Crystal & Symmetry & Case & Method & Remark & Result \\
\hline
Mo & Im-3m, No. 229 & under a constant hydrostatic pressure of 8 GPa, in shear on (112) along [-1-11], other stresses relaxed, stress and strain counted from the hydrostatic state & DFT (r2SCAN) & - & true shear stress τ at γ = 19.2% 17.6 GPa; true shear stress τ at γ = 21% 16.8 GPa \\
hydroxylated (0001) surface of α-quartz SiO2 with 9.7 geminal silanol groups nm⁻² & - & etch step (*O)2Si(OH)2 + HF(g) → (*O)SiF(OH)2 + *OH (HF breaking the Si-O back bond, with a neighbouring group of the surface as the proton's relay), 1.44 nm² cell & r2SCAN+rVV10 & - & new silicon–fluorine bond length in the product 1.59 Å; length of the new O-H bond in the product (shorter of two) 0.96 Å; length of the new O-H bond in the product (longer of two) 0.96 Å \\
coherent epitaxial Mg film on Ti(0001) & - & 3 monolayers & r2SCAN+rVV10 & the slab's magnetism may be an artefact & vacuum level relative to the Fermi level 3.94 eV; min. distance, first deposited layer to substrate titanium atoms 3.06 Å; abs(ms) per atom in the topmost layer, Hirshfeld partitioning 0.00 Bohr magnetons \\
gas-phase dissociation AlCl(SMe) → Al(SMe) + Cl & - & - & ωB97M-V//ωB97X-D3(BJ) & not checked against measurements & ΔE_diss(0 K) 3.20 eV \\
bare Ru(0001) & - & surface Ru atom (bonded to H and 9 Ru; level with the adsorbate-free surface's top heavy atom; one of 2 alike) beside the adsorbed product of the step NMe2* → MeN=CH2* + H* (earlier: NMe2 is adsorbed alone), coverage 0.99 per nm² & r2SCAN ΔSCF on r2SCAN+rVV10 geometries & its lab check passed, but had no case like this; the product may have lower forms & Ru 3d5/2 core-electron binding energy (CEBE) from EF on a scale anchored to one measured line 279.69 eV; Ru 3d5/2 CLS relative to the substrate component -0.31 eV; Ru 3d5/2 initial-state shift vs. the substrate line -0.23 eV; final-state contribution to the Ru 3d5/2 core-level shift relative to the substrate peak -0.08 eV \\
amorphous-phase InGaZnO4 & - & In atom (bonded to 5 O; 3.18 Å from the defect) at an O vacancy holding one H (charge -1; as H on metal; the missing O was bonded to 1 In, 1 Ga and 1 Zn; nearest metals In at 1.8 Å, Zn at 1.9 Å, Ga at 2.1 Å, In at 2.7 Å and In at 3.5 Å) & DFT (r2SCAN) & not checked against measurements; a learned potential made the glass; it may ionize in a larger cell; metals trap two of the electrons, and in HSE06 such forms are almost never as stable as charge +1; without the cell's charged background, about 0.2 eV higher per unit of positive charge; with the core hole its sign may differ & initial-state In 1s binding energy relative to the average for indium in the defect-free film 0.14 eV; initial-state indium 1s core-electron binding energy minus that of the same atom without the defect -0.02 eV \\
an isolated pair of neutral Si and Se atoms & - & lowest electronic state found, relative to the separate atoms & scalar-relativistic Hartree-Fock & not checked against measurements & interaction potential at an internuclear distance of 0.5 Å 974.5 eV; interaction potential at an internuclear distance of 0.6 Å 555.1 eV; interaction potential at an internuclear distance of 0.7 Å 320.2 eV; interaction potential at an internuclear distance of 0.8 Å 195.8 eV; interaction potential at an internuclear distance of 0.9 Å 126.3 eV; interaction potential at an internuclear distance of 1 Å 84.13 eV \\
Br–H bond scission of HBr* to Br* + H* over the Si termination of tetragonal WSi2(112) & - & - & optB88-vdW//rev-vdW-DF2 & not checked against measurements & ΔE of reaction with adsorbates at infinite separation -1.90 eV \\
monoclinic ZrO2 & P21/c & F on O's site next to interstitial H, charge +1, spin 1/2, on the O site with 3 Zr at a mean 2.09 Å, about C1 symmetry, nucleus: Zr with 6 O at 2.11 to 2.21 Å and 1 F at 2.23 Å, with the most spin & DD-PBE0 on HSE06 geometries & not checked against measurements; this charge is never the stable one & e²qQ/h (⁹¹Zr) -28.4 MHz \\
(0001)-oriented AlN whose top aluminum layer is 75% OH-capped and 25% H2O-capped & - & etch step *Al + *OH + HF(g) + NH3(g) → *Al-F + H2O(g) + NH3(g) (HF turning OH into H2O, with NH3 as the proton's relay), 1.00 nm² cell & RPBE//r2SCAN+rVV10 & not checked against measurements; a better way to the gas may need less; other bonds change too; the polar slab has an unscreened field; the surface is metastable, as it has a lower form & energy change on desorption of both gaseous product molecules 0.05 eV \\
amorphous Si3N4 with surface densities of 4.3 NH2 and 4.3 NH per nm² & - & reaction [C11H19O2]* + RuO4 → [C11H19O2]O2RuO2* at a full inhibitor layer of 2,2,6,6-tetramethyl-3,5-heptanedione (enol) (bound by Hthd + NH2* → C11H19O2* + NH3; 1.7 per nm²), 1.16 nm² cell, gas at 10 Pa & transition-state theory on optB88-vdW//r2SCAN+rVV10 & not checked against measurements; its edge-sharing tetrahedra may be unusually reactive; its electronic state is in doubt; one patch of a glass that a learned potential made; the slab has a lower form; with estimated vibrations & Arrhenius activation energy Ea with the adsorbed state as initial state, T = 250 °C 1.09 eV; base-10 logarithm of the unimolecular rate constant from the adsorbed state in s⁻¹ at 250 °C 0.6; log10(r_fwd / s⁻¹) per site at 250 °C, reverse reaction neglected -5.2 \\
thermal ALD of TiSi on Si-terminated TiSi(210) (axes b < c < a) from TiBr4, then Si2Cl6, then H2 & - & doses: 10 Pa for 2 s then 100 Pa for 10 s then 100 Pa for 10 s, with 5 s purges & a mean-field microkinetic model on optB88-vdW//rev-vdW-DF2 (worse than guessing on published processes) & this model missed its lab check; etching; that may be false, as this functional puts deposition too far uphill & net growth per cycle (GPC) of Si at 400 °C -0.34 atoms/nm²; net growth per cycle (GPC) of Ti at 400 °C -0.34 atoms/nm² \\
B1 MgO & - & oxygen divacancy, charge +1, spin 1/2, about D2h symmetry, nucleus: O with 6 Mg at 2.09 to 2.13 Å, 2.09 Å from the atom with the most spin, mean of 8 alike & r2SCAN on HSE06 geometries & in a test radical the isotropic part was over 25% off the all-electron value & ¹⁷O isotropic hyperfine coupling constant -10.7 MHz; axial component of the ¹⁷O hyperfine tensor, (A∥ − A_iso)/2 -2.41 MHz \\
two-atom system of uncharged Ne and Cr in free space & - & lowest electronic state found, the interaction energy over the bare nuclei's repulsion & scalar-relativistic r2SCAN & not checked against measurements & Coulomb screening factor for atoms 0.125 Å apart 0.423; Coulomb screening factor for atoms 0.15 Å apart 0.368; Coulomb screening factor for atoms 0.2 Å apart 0.280; Coulomb screening factor for atoms 0.25 Å apart 0.218; Coulomb screening factor for atoms 0.3 Å apart 0.176; Coulomb screening factor for atoms 0.35 Å apart 0.145 \\
diamond cubic Si & - & O interstitial complexed with a substitutional Pt dopant, charge +1, spin 1/2, about Cs symmetry, nucleus: Si with 4 Si at 2.35 to 2.37 Å, 6.03 Å from the atom with the most spin, mean of 2 alike & DD-PBE0 on HSE06 geometries & probably depends on the cell's size & ∫(ρ↑ − ρ↓) dV over the atom's Voronoi cell 0.019 electrons \\
unsupported (111) nanosheet comprising 5 cationic layers of m-HfO2 (P21/c) & - & with 1 × (O added as a peroxide) on each face per 49 Å² cell & r2SCAN+rVV10 & not checked against measurements & cation interlayer distance d_1,2, counted from the surface and averaged over the two sides of the slab 2.805 Å; cation interlayer distance d_2,3, counted from the surface and averaged over the two sides of the slab 2.820 Å \\
dissociative electron ionisation of an isolated CH3CHF2 molecule into CH3CF2⁺, atomic hydrogen and 2 outgoing electrons & - & parent molecule: 1,1-difluoroethane & B2GP-PLYP-D3(BJ)//ωB97X-D3(BJ) & this method's mean absolute error is over its lab check's limit & thermochemical threshold at 0 K 11.93 eV \\
5-layer WSe2 film in the AbA/BcB/CaC/AbA/BcB configuration & - & sites lettered from the bottom, anions in capitals & rev-vdW-DF2 with spin-orbit coupling & not checked against measurements & ⟨φ⟩_2 − ⟨φ⟩_1 (layer averages of the electrostatic potential at the atoms, numbered from the lowest layer) -42.3 mV; ⟨φ⟩_3 − ⟨φ⟩_2 (layer averages of the electrostatic potential at the atoms, numbered from the lowest layer) -52.8 mV; ⟨φ⟩_4 − ⟨φ⟩_3 (layer averages of the electrostatic potential at the atoms, numbered from the lowest layer) -53.1 mV; ⟨φ⟩_5 − ⟨φ⟩_4 (layer averages of the electrostatic potential at the atoms, numbered from the lowest layer) -61.3 mV \\
gas-phase dissociative electron attachment e⁻ + Zn(OH)(hfac) → Zn(OH)⁻ + hfac & - & hfac: hexafluoroacetylacetonato & B2GP-PLYP-D3(BJ)//ωB97X-D3(BJ) & not checked against measurements & thermochemical threshold at 0 K 2.94 eV \\
tetragonal P42/nmc Hf0.5Zr0.5O2 with Ge substituting 18.8% of the cations & - & stress-free, one quasi-random Hf13Zr13Ge6O64 cell & DFT (LDA) & not checked against measurements; the tetragonal cell is distorted, and is tetragonal only on average & min(apc, bpc, cpc) 4.958 Å; length of the middle pseudocubic axis 4.984 Å; longest cell edge in the pseudocubic setting 5.175 Å \\
amorphous Si46N32C26H28 (SiCN:H, [H] = 21 at.%) & - & reaction Si-N + H2O → Si-OH + H-N of one molecule with one Si-N bond, at one 1.79 Å bond picked as typical, with the attacked Si bonded to 3 N and 1 C, and the leaving N to 3 Si at angles of 116° and 120° to the bond, in the product & r2SCAN+rVV10 & the glass is a bond-switching model; the attacked bond doesn't fully break & distance between the attacked Si and the leaving N 2.06 Å; Si(attacked)–O(molecule) distance 1.72 Å; distance between the attacking molecule's oxygen and the transferring hydrogen 3.27 Å; leaving N–transferred H separation 1.06 Å \\
gas-phase reaction Sc(nPr)Cl2 → ScCl2 + nPr & - & - & a collision-limit estimate on r2SCAN-D4//PBE0-D3(BJ) & not checked against measurements & log₁₀ of the upper-bound high-pressure-limit rate coefficient in s⁻¹ at 200 °C -10.2; log₁₀ of the upper-bound high-pressure-limit rate coefficient in s⁻¹ at 300 °C -5.0; log₁₀ of the upper-bound high-pressure-limit rate coefficient in s⁻¹ at 400 °C -1.4 \\
clean Ir(111) & - & C atom (bonded to 3 C, and to Ir of the surface) of intact adsorbed (1,3-cyclohexadiene)(methylcyclopentadienyl)iridium, coverage 0.98 per nm² & r2SCAN ΔSCF on r2SCAN+rVV10 geometries & not checked against measurements; partly dissociated, with a bond stretched by over 18% & core-level C 1s binding-energy shift (relative to C bonded to 3 C and Ir in gaseous Ir(MeCp)(chd), after adding the adsorbate-free surface's work function) -0.32 eV; initial-state part of the C 1s shift (relative to C bonded to 3 C and Ir in gaseous Ir(MeCp)(chd), after adding the adsorbate-free surface's work function) 2.34 eV; final-state (screening) part of the C 1s shift (relative to C bonded to 3 C and Ir in gaseous Ir(MeCp)(chd), after adding the adsorbate-free surface's work function) -2.66 eV \\
single V atom on suspended graphene with one C vacancy and N substituted at all 3 rim sites & - & - & RPBE on r2SCAN+rVV10 geometries & the same calculation in r2SCAN+rVV10 missed its lab check & binding energy at the global-minimum site with respect to the free atom, positive if bound 5.32 eV; transition-state energy for penetration relative to the free atom -2.85 eV; ΔE_min (ref. adatom on pristine sheet) -4.66 eV; transition-state energy for passing through the sheet, relative to an adatom on the pristine sheet -2.20 eV \\